Calculated properties

Calculations on BaCu$_{2}$Al (space group P6$_{3}$/mmc) with PET-OMat-S (machine-learned potential) yield a lowest optical phonon frequency at Γ (imaginary shown as negative) of 35.13 cm^-1. Calculations on Sc$_{5}$Pt$_{4}$Ga (space group P4/mmm) with PET-MAD-S 1.6 (machine-learned potential) yield a lowest optical phonon frequency at Γ (imaginary shown as negative) of 41.26 cm^-1. With DFT (PBEsol), we obtain for GaVO4 (space group Cmcm) a lowest optical phonon frequency at Γ (imaginary shown as negative) of 148.9 cm^-1. With PET-MAD-S 1.6 (machine-learned potential), we obtain for Cs$_{5}$F$_{4}$Cl (space group C2/m) a lowest optical phonon frequency at Γ (imaginary shown as negative) of 38.22 cm^-1. With DFT (PBEsol), we obtain for CoCuAl (space group P2$_{1}$/m) a lowest optical phonon frequency at Γ (imaginary shown as negative) of 76.99 cm^-1. With DFT (PBEsol), we obtain for Mg$_{2}$NiAg (space group Fm$\bar{3}$m) a lowest optical phonon frequency at Γ (imaginary shown as negative) of 105.6 cm^-1. With DFT (PBEsol), we obtain for Ta$_{3}$As (space group I$\bar{4}$) a lowest optical phonon frequency at Γ (imaginary shown as negative) of 62.88 cm^-1. Calculations on Sc2Zn2Al (space group P4/mbm) with PET-OMAD-S (machine-learned potential) yield a lowest optical phonon frequency at Γ (imaginary shown as negative) of 108.0 cm^-1. With SevenNet-0 (machine-learned potential), we obtain for In$_{2}$AlN$_{2}$As (space group Imm2) a lowest optical phonon frequency at Γ (imaginary shown as negative) of 76.70 cm^-1. With PET-OMat-S (machine-learned potential), we obtain for Sc$_{4}$NiCu$_{3}$ (space group P4/mmm) a lowest optical phonon frequency at Γ (imaginary shown as negative) of 70.48 cm^-1. Calculations on PtPdCu$_{2}$ (space group Fm$\bar{3}$m) with DFT (PBEsol) yield a lowest optical phonon frequency at Γ (imaginary shown as negative) of 138.7 cm^-1. Calculations on Ag$_{3}$Ga$_{2}$ (space group R$\bar{3}$) with DFT (PBEsol) yield a lowest optical phonon frequency at Γ (imaginary shown as negative) of 14.05 cm^-1. With DFT (PBEsol), we obtain for YTaO4 (space group Pmn21) a lowest optical phonon frequency at Γ (imaginary shown as negative) of 64.79 cm^-1. Calculations on Pd6Ga8Al (space group R-3) with MACE-MPA-0 (machine-learned potential) yield a lowest optical phonon frequency at Γ (imaginary shown as negative) of 50.89 cm^-1. With DFT (PBEsol), we obtain for Mn$_{2}$TiS$_{4}$ (space group C2/m) a lowest optical phonon frequency at Γ (imaginary shown as negative) of 141.2 cm^-1. With DFT (PBEsol), we obtain for CoNi$_{3}$Cu$_{2}$ (space group P$\bar{3}$m1) a lowest optical phonon frequency at Γ (imaginary shown as negative) of 114.8 cm^-1. With MACE-MPA-0 (machine-learned potential), we obtain for LaYCu2O4 (space group P-3m1) a lowest optical phonon frequency at Γ (imaginary shown as negative) of 46.66 cm^-1. With DFT (PBEsol), we obtain for La$_{2}$CoPtGe$_{4}$ (space group Amm2) a lowest optical phonon frequency at Γ (imaginary shown as negative) of 61.33 cm^-1. Calculations on NiAu$_{4}$Cu$_{5}$ (space group P4/mmm) with EAM (force field) yield a lowest optical phonon frequency at Γ (imaginary shown as negative) of 36.96 cm^-1. Calculations on Mg$_{2}$Zn$_{3}$SSe$_{4}$ (space group R3m) with DFT (PBEsol) yield a lowest optical phonon frequency at Γ (imaginary shown as negative) of 34.01 cm^-1. With DFT (PBEsol), we obtain for GaMoO$_{4}$F (space group P4/nmm) a lowest optical phonon frequency at Γ (imaginary shown as negative) of -73.72 cm^-1. With PET-OMat-S (machine-learned potential), we obtain for Mn$_{4}$Fe$_{2}$PtNi$_{3}$ (space group P4mm) a lowest optical phonon frequency at Γ (imaginary shown as negative) of 67.64 cm^-1. Calculations on Cs2NbSeCl5 (space group I4mm) with PET-OMAD-S+D3(BJ) (machine-learned potential) yield a lowest optical phonon frequency at Γ (imaginary shown as negative) of 51.54 cm^-1. With PET-OMat-S (machine-learned potential), we obtain for MgSc$_{4}$PtCu$_{2}$ (space group R$\bar{3}$m) a lowest optical phonon frequency at Γ (imaginary shown as negative) of 43.25 cm^-1. With DFT (PBEsol), we obtain for ZrPd$_{2}$Cu (space group I4/mmm) a lowest optical phonon frequency at Γ (imaginary shown as negative) of 140.5 cm^-1. Calculations on BaSc2S3 (space group P-3m1) with optB88-vdW yield a lowest optical phonon frequency at Γ (imaginary shown as negative) of 93.60 cm^-1. Calculations on RuIr$_{4}$ (space group R$\bar{3}$m) with DFT (PBEsol) yield a lowest optical phonon frequency at Γ (imaginary shown as negative) of 82.17 cm^-1. With DFT (PBEsol), we obtain for FeCo$_{3}$Pd$_{2}$ (space group P$\bar{3}$m1) a lowest optical phonon frequency at Γ (imaginary shown as negative) of -75.67 cm^-1. With DFT (PBEsol), we obtain for Mn2CoAl2B2 (space group Cmmm) a lowest optical phonon frequency at Γ (imaginary shown as negative) of 158.7 cm^-1. Calculations on Al5CuPtSr (space group Imm2, orthorhombic) with DFT (PBEsol) yield a lowest optical phonon frequency at Γ (imaginary shown as negative) of 87.61 cm^-1. Calculations on Pt2AgTe3 (space group P-3m1) with MACE-MPA-0 (machine-learned potential) yield a lowest optical phonon frequency at Γ (imaginary shown as negative) of 47.60 cm^-1. Calculations on BaY$_{2}$S$_{3}$ (space group P$\bar{3}$m1) with DFT (PBEsol) yield a lowest optical phonon frequency at Γ (imaginary shown as negative) of 91.03 cm^-1.